| crystal | space group | case | theory | density of states N(E) averaged over approximately E_F ± 0.4 eV [states/eV per atom] |
|---|---|---|---|---|
| La2PtAl6Si4 | R-3m | Sn substituting for Si (site 1 of 2), 1 in 16 | MS-B86bl | 0.276 |